DFT results

formula; system; theory; remark; net Bader charge of the core-ionized silicon atom, core-hole charge included [e]; gain in QTAIM electron population of the adsorbate due to the core hole (exaggerates the charge transfer)
clean W(110); Si atom (bonded to N and 3 C) of intact adsorbed trimethyl(pyrrolidino)silane, areal coverage of 0.88 per square nanometer; r²SCAN on r²SCAN+rVV10 geometries; the hole is probably overscreened in this small cell; 2.04; 0.40